First-principles data

Q: What does HSE06 hybrid DFT give for an As vacancy near the Al$_2$O$_3$/Ga-terminated GaAs(001) interface (GaAs side of interface 1 (upper cation-terminated (001) face, against Al$_2$O$_3$), 4.7 Å deep, coordinated by 4 Ga) (remark: one site in one model; a metastable level; the defect moves or rebonds away from this site; this method missed its lab check)?
A: The -2/-3 CTL referenced to the VBM of amorphous Al$_2$O$_3$ is 3.45 eV and the depth of the (-2/-3) defect level below the conduction band edge of amorphous Al$_2$O$_3$ is 1.99 eV.

Q: What does HISS give for hydrogen interstitial near the heterointerface of an amorphous Al$_2$O$_3$ film on amorphous SiO$_2$ (distance to interface 1 = 2.6 Å, in a-Al$_2$O$_3$, CN(O) = 1 at q = +1, CN(Al) = 2 at q = -1) (remark: one site in one model; a metastable level in HSE06; includes a wider rearrangement of the stack; the H stays a proton, with its electrons on the stack's own atoms; the same calculation in HSE06 missed its lab check)?
A: The +1/0 CTL referenced to the VBM of amorphous Al$_2$O$_3$ is 5.59 eV.